Computed values

crystal & symmetry & system & theory & remark & result \\
\hline
Co & Fm-3m & -0.75% uniaxial strain along [111] & MACE-MPA-0 (machine-learned potential) & - & strain energy E$_s$ 0.689 meV atom⁻¹; stress along the uniaxial loading direction (positive for tension) -2.716 GPa \\
Al$_4$GaP$_3$As$_2$ & Imm2, #44 & (001) biaxial strain, ε = +1% & GFN1-xTB (tight binding) & - & strain energy E$_s$ 1.266 meV atom⁻¹; avg. in-plane stress (+ = tension) 0.922 GPa \\
GeSe & - & atomically thin sheet, uniaxial ΔL/L$_0$ = -1.6% along the in-plane direction orthogonal to a shortest lattice vector & LAK & - & strain energy E$_s$ 1.775 meV atom⁻¹; 2D uniaxial stress σ (positive in tension) -0.595 N/m \\
ZrSi$_2$O$_6$ & C222, #21 & (001) biaxial strain, ε = -2.4% & rigid-ion Morse (force field) & - & strain energy E$_s$ 5.553 meV atom⁻¹; avg. in-plane stress (+ = tension) -2.092 GPa \\
Ni$_2$H & R$\bar{3}$m, #166 & +1% axial strain along [0001] at fixed cross-section & PET-OMat-S (machine-learned potential) & - & strain energy E$_s$ 0.724 meV atom⁻¹; stress along the uniaxial loading direction (positive for tension) 2.956 GPa \\
PdCoFe$_2$ & P4/mmm, #123 & (001) biaxial strain, ε = -1.5% & EAM (force field) & - & strain energy E$_s$ 0.699 meV atom⁻¹; avg. in-plane stress (+ = tension) -0.695 GPa \\
SnGeSe2 & R-3m & +1.2% uniaxial strain along [11-20] & r²SCAN & - & strain energy E$_s$ 0.834 meV atom⁻¹; stress along the uniaxial loading direction (positive for tension) 0.903 GPa \\
MoSi$_3$C$_4$ & Cm, #8 & uniaxial [001] strain of -2% & GGA-PBE & - & strain energy E$_s$ 4.579 meV atom⁻¹; stress along the uniaxial loading direction (positive for tension) -6.539 GPa \\
zinc-blende InAs & - & uniaxial [001] strain of +1% & GFN1-xTB (tight binding) & - & strain energy E$_s$ 0.215 meV atom⁻¹; stress along the uniaxial loading direction (positive for tension) 0.249 GPa \\
ordered PbS$_{0.5}$Se$_{0.5}$ & P4/mmm, #123 & +2% axial strain along [001] at fixed cross-section & GGA-PBEsol & - & strain energy E$_s$ 4.287 meV atom⁻¹; stress along the uniaxial loading direction (positive for tension) 2.490 GPa \\
ordered Sn$_{0.5}$Ge$_{0.5}$Te & Pmn2$_1$, #31 & (010)-plane biaxial strain: +1.6%, cell clamped out of plane & optB88-vdW & - & strain energy E$_s$ 3.438 meV atom⁻¹; avg. in-plane stress (+ = tension) 1.046 GPa \\
GaIn$_3$Se$_3$S & - & atomically thin sheet, -1.2% in-plane biaxial strain & GGA-PBE & - & strain energy E$_s$ 2.728 meV atom⁻¹; average in-plane stress σ$_{2D}$ (+ tensile, − compressive) -0.900 N/m \\
VMnN$_2$ & R$\bar{3}$m, #166 & -3% axial strain along [11$\bar{2}$0] at fixed cross-section & MACE-MPA-0 (machine-learned potential) & - & strain energy E$_s$ 6.282 meV atom⁻¹; stress along the uniaxial loading direction (positive for tension) -8.675 GPa \\
W2SSeTe2 & P3m1, trigonal & +3% isotropic strain within the (0001) plane & LDA & - & strain energy E$_s$ 24.01 meV atom⁻¹; avg. in-plane stress (+ = tension) 5.886 GPa \\
AlIn2Ga3As6 & Cm & +3.6% shear strain between [001] and [010] & GGA-PBEsol & - & strain energy E$_s$ 3.800 meV atom⁻¹; shearing stress (τ) 1.363 GPa \\
Al$_2$InN$_3$ & P3m1, #156 & -3% axial strain along [1$\bar{1}$00] at fixed cross-section & PET-MAD-S 1.6+D3(BJ) (machine-learned potential) & - & strain energy E$_s$ 10.67 meV atom⁻¹; stress along the uniaxial loading direction (positive for tension) -9.592 GPa \\
ordered Sn$_{0.25}$Si$_{0.25}$Ge$_{0.5}$ & R3m, #160 & (0001) biaxial strain, ε = +2% & SevenNet-l3i5 (machine-learned potential) & - & strain energy E$_s$ 6.671 meV atom⁻¹; avg. in-plane stress (+ = tension) 2.051 GPa \\
Mo$_3$P & I$\bar{4}$2m, #121 & uniaxial [001] strain of -2.25% & r2SCAN+D3(BJ)-ATM & doubtful: it includes the strain energy of another functional's geometry & strain energy E$_s$ 8.849 meV atom⁻¹ \\
CsCl-type InPd & - & -3% axial strain along [110] at fixed cross-section & MACE-MPA-0 (machine-learned potential) & - & strain energy E$_s$ 8.560 meV atom⁻¹; stress along the uniaxial loading direction (positive for tension) -5.447 GPa \\
BaLiAs & P$\bar{6}$m2, #187 & (0001)-plane biaxial strain: +2.4%, cell clamped out of plane & GGA-PBE & - & strain energy E$_s$ 8.467 meV atom⁻¹; avg. in-plane stress (+ = tension) 2.009 GPa \\
ordered Ge$_{0.8}$Si$_{0.2}$ & C2/m, #12 & (100) biaxial strain, ε = -0.8% & GGA-PBE & - & strain energy E$_s$ 1.493 meV atom⁻¹; avg. in-plane stress (+ = tension) -1.253 GPa \\
galena (PbS) & - & uniaxial [111] strain of +3.6% & PET-MAD-S 1.6 (machine-learned potential) & - & strain energy E$_s$ 4.860 meV atom⁻¹; stress along the uniaxial loading direction (positive for tension) 1.663 GPa \\
ZrSrO$_3$ & Pnma, #62 & -3% axial strain along [010] at fixed cross-section & PET-OMat-S+D3(BJ) (machine-learned potential) & - & strain energy E$_s$ 11.28 meV atom⁻¹; stress along the uniaxial loading direction (positive for tension) -9.007 GPa \\
Al$_2$GaP$_3$ & Cm, #8 & +4.5% axial strain along [001] at fixed cross-section & CHGNet 0.3.0 (machine-learned potential) & - & strain energy E$_s$ 12.61 meV atom⁻¹; stress along the uniaxial loading direction (positive for tension) 4.422 GPa \\
vacancy-ordered double perovskite HfCs$_2$I$_6$ & - & (110) biaxial strain, ε = +3% & GGA-PBEsol & - & strain energy E$_s$ 4.764 meV atom⁻¹; avg. in-plane stress (+ = tension) 0.550 GPa \\
NiPt$_2$Fe & P4/mmm, #123 & uniaxial [001] strain of +2% & EAM (force field) & - & strain energy E$_s$ 1.017 meV atom⁻¹; stress along the uniaxial loading direction (positive for tension) 1.365 GPa \\
VNb$_2$TaO$_{10}$ & Pm, #6 & +2% axial strain along [010] at fixed cross-section & PET-MAD-S 1.6 (machine-learned potential) & - & strain energy E$_s$ 4.518 meV atom⁻¹; stress along the uniaxial loading direction (positive for tension) 5.307 GPa \\
In$_3$ScO$_6$ & R3, #146 & uniaxial [0001] strain of -1% & MACE-MPA-0 (machine-learned potential) & - & strain energy E$_s$ 0.638 meV atom⁻¹; stress along the uniaxial loading direction (positive for tension) -1.577 GPa \\
Co$_3$RuSi$_4$ & R3, #146 & (0001) biaxial strain, ε = -1% & MACE-MPA-0 (machine-learned potential) & - & strain energy E$_s$ 2.972 meV atom⁻¹; avg. in-plane stress (+ = tension) -4.225 GPa \\
Na$_3$H$_6$TaO$_7$ & R3, #146 & (0001) biaxial strain, ε = +1.6% & GGA-PBE & - & strain energy E$_s$ 0.861 meV atom⁻¹; avg. in-plane stress (+ = tension) 1.049 GPa \\
γ-Co$_2$SiO$_4$ & - & +2% axial strain along [001] at fixed cross-section & MACE-MPA-0 (machine-learned potential) & - & strain energy E$_s$ 3.276 meV atom⁻¹; stress along the uniaxial loading direction (positive for tension) 5.093 GPa \\
Ga2Al2Sb3As & R3m & +1% biaxial strain in the (11-20) plane & GGA-PBE & - & strain energy E$_s$ 1.805 meV atom⁻¹; avg. in-plane stress (+ = tension) 1.029 GPa \\